First-principles data

According to DFT (r2SCAN), monoclinic HfO2 [P21/c] has a minimum nearest-neighbour distance for Hf of 2.033 angstrom.